Computed values

With RPBE//rev-vdW-DF2, we obtain for Ru(CO)5 adsorbed on Al/Ru-terminated RuAl(110) (remark: the same calculation in rev-vdW-DF2 missed its lab check; a pose with a barely broken bond is lower; some starts fell apart, so it may be short-lived) an adsorption energy (negative if bound) of -2.15 eV and a formation energy (against Ru(s), CH4(g), H2O(g) and H2(g)) of 8.26 eV. With r2SCAN+rVV10//rev-vdW-DF2, we obtain for C6H6 on Rh(100) (remark: the same calculation in rev-vdW-DF2 missed its lab check) an adsorption energy (negative if bound) of -3.36 eV and a formation energy (against CH4(g) and H2(g)) of 3.91 eV. With optB88-vdW//rev-vdW-DF2, we obtain for AlH3(N(CH3)3) adsorbed on Mo(110) precovered with 2.3 (Cp) per nm² (supercell area of 1.75 nm²) (remark: the same calculation in rev-vdW-DF2 missed its lab check on clean surfaces; it may split as it lands) an adsorption energy (negative if bound) of -3.20 eV. Calculations on SiH2Cl2 on Ru/Si-terminated RuSi(110) (CsCl type) with 12.3 O/nm² precoverage (supercell area of 0.97 nm²) with optB88-vdW//rev-vdW-DF2 (remark: the same calculation in rev-vdW-DF2 missed its lab check on clean surfaces; the surface itself rearranges; it may split as it lands; the layer has a lower arrangement that the search missed; the search may have missed a lower arrangement of the layer; may include a further rebuilding of the surface) yield an adsorption energy (negative if bound) of -0.55 eV. With RPBE//rev-vdW-DF2, we obtain for Al(CH3)2Cl adsorbate on Al/Ni-terminated NiAl(110) with a preadsorbed iPr-dad density of 1.2 nm⁻² (1.64 nm² cell, iPr-dad: 1,4-diisopropyl-1,4-diazabutadiene) (remark: the same calculation in rev-vdW-DF2 missed its lab check on clean surfaces) an adsorption energy (negative if bound) of 0.14 eV. Calculations on acetic acid adsorbed on bare anatase TiO2(001) (not dissociated, surface concentration 0.78E14 cm-2) with r2SCAN+rVV10 (remark: the real surface's reconstruction is left out; the surface is metastable, as it has a lower form; at best metastable, as a reacted form is lower in r2SCAN+rVV10; a bond of the surface opens) yield an adsorption energy (negative if bound) of -2.17 eV. Calculations on Ti(N(CH3)2)2Cl2 adsorbed on Al-terminated γ-TiAl(110) precovered with 3.7 N(CH3)2 per nm² (1.37 nm² cell) with optB88-vdW//rev-vdW-DF2 (remark: the same calculation in rev-vdW-DF2 missed its lab check on clean surfaces) yield an adsorption energy (negative if bound) of -0.84 eV. Calculations on CoCp(CO)2 adsorbed on a free monolayer of WS2 (not dissociated, surface concentration 0.72E14 cm-2) with RPBE-D3//r2SCAN+rVV10 (remark: not checked against measurements) yield an adsorption energy (negative if bound) of -0.58 eV. With optB88-vdW, we obtain for trifluoroacetylacetone (enol) adsorbed on bare C54-TiSi2(001) (not dissociated, surface concentration 0.64E14 cm-2) (remark: not checked against measurements; the thin slab distorts; the surface is metastable, as it has a lower form) an adsorption energy (negative if bound) of -2.95 eV. With rev-vdW-DF2//r2SCAN+rVV10, we obtain for BCl3 on the InP(100) 2×2 reconstruction, P-dimer terminated, one H per dimer (not dissociated, surface concentration 0.72E14 cm-2) (remark: not checked against measurements) an adsorption energy (negative if bound) of -1.03 eV. Calculations on F2 on hydroxylated wurtzite ZnO (10-10) with 3.0 on-top OH, 3.0 bridging OH and 3.0 co-adsorbed H2O molecules per nm² (not dissociated, surface concentration 0.75E14 cm-2) with ωB97M-V//r2SCAN+rVV10 (remark: not checked against measurements; at best metastable, as a reacted form is lower in r2SCAN+rVV10) yield an adsorption energy (negative if bound) of 0.19 eV. With optB88-vdW//rev-vdW-DF2, we obtain for WCl5 adsorbed on Si-terminated tetragonal WSi2(112) precovered with 18.5 W per nm² (1.24 nm² cell) (remark: the same calculation in rev-vdW-DF2 missed its lab check on clean surfaces; an adsorbed state may be short-lived; it may split as it lands; the layer is metastable) an adsorption energy (negative if bound) of -7.91 eV and a change in adsorption energy from the clean surface (positive if weaker) of -5.02 eV. Calculations on CH3CH(CH3)NCHCH3 adsorbed on Al/Cu-terminated η2-CuAl (001) (b < c < a axis convention) with r2SCAN+rVV10//rev-vdW-DF2 (remark: the same calculation in rev-vdW-DF2 missed its lab check) yield an adsorption energy (negative if bound) of -1.73 eV and a formation energy (against CH4(g), NH3(g) and H2(g)) of 3.39 eV. Calculations on AlH3(N(CH3)3) adsorbed on Al-terminated D023-ZrAl3(110) with RPBE//rev-vdW-DF2 (remark: the same calculation in rev-vdW-DF2 missed its lab check; some starts fell apart, so it may be short-lived) yield an adsorption energy (negative if bound) of -0.90 eV and a formation energy (against Al(s), CH4(g), NH3(g) and H2(g)) of 2.47 eV. With rev-vdW-DF2, we obtain for NO on the (0001) surface of ruthenium precovered with 9.8 oxygen atoms per nm² (supercell area of 1.02 nm²) (remark: this method missed its lab check on clean surfaces) an adsorption energy (negative if bound) of -2.39 eV and a change in adsorption energy from the clean surface (positive if weaker) of 0.48 eV. Calculations on AlHI2 adsorbed on Al/Cu-terminated θ-CuAl2(101) with rev-vdW-DF2 (remark: this method missed its lab check) yield an adsorption energy (negative if bound) of -1.76 eV and a formation energy (against Al(s), HI(g) and H2(g)) of -3.18 eV. With r2SCAN+rVV10, we obtain for CH4 on clean sphalerite-structure ZnS(110) (not dissociated, surface concentration 0.82E14 cm-2) (remark: this method missed its lab check) an adsorption energy (negative if bound) of -0.22 eV. Calculations on XeF2 adsorbed at a hydroxylated β-Ga2O3(010) surface with 5.8 singly coordinated and 5.8 bridging OH per nm² (not dissociated, surface concentration 0.73E14 cm-2) with rev-vdW-DF2//r2SCAN+rVV10 (remark: not checked against measurements; at best metastable, as a reacted form is lower in r2SCAN+rVV10) yield an adsorption energy (negative if bound) of -0.58 eV. Calculations on the SiH3N(CH3)2 adsorbate on the Si termination of NiSi2(111) with an existing N(CH3)2 adlayer (3.5 N(CH3)2 nm⁻²) (supercell area of 1.15 nm²) with RPBE//rev-vdW-DF2 (remark: the same calculation in rev-vdW-DF2 missed its lab check on clean surfaces) yield an adsorption energy (negative if bound) of 0.49 eV. Calculations on InMe3 adsorbed on α-quartz SiO2(0001) with 9.7 F per nm² (coverage 0.70 per nm², intact) with RPBE-D3//r2SCAN+rVV10 (remark: not checked against measurements) yield an adsorption energy (negative if bound) of -0.32 eV. With RPBE//rev-vdW-DF2, we obtain for CH2CHCH2-precovered (3.3 nm⁻²) Al/Co-terminated CoAl(110) with AlH3(N(CH3)3) adsorbed (supercell area of 0.91 nm²) (remark: the same calculation in rev-vdW-DF2 missed its lab check on clean surfaces) an adsorption energy (negative if bound) of -1.32 eV. With rev-vdW-DF2, we obtain for PtF6 on PtSi(011) (axes b < a < c), Si termination, precovered with 2.5 H per nm² (supercell area of 1.58 nm²) (remark: this method missed its lab check on clean surfaces; it may split as it lands) an adsorption energy (negative if bound) of -6.49 eV. With vdW-DF2, we obtain for the SiH3(NMe2)/Au(111) adsorption system with no coadsorbates (not dissociated, surface concentration 0.86E14 cm-2) (remark: the same calculation in r2SCAN+rVV10 missed its lab check; the real surface's reconstruction is left out) an adsorption energy (negative if bound) of -0.61 eV. With RPBE-D3//r2SCAN+rVV10, we obtain for SiH2(NHtBu)2 adsorbed on Si0.5Ge0.5(100), with OH on each dimer's Si and H on its Ge, on alternate sides of the row (coverage 0.41 per nm², intact) (remark: not checked against measurements; one random arrangement of the alloy) an adsorption energy (negative if bound) of -0.97 eV.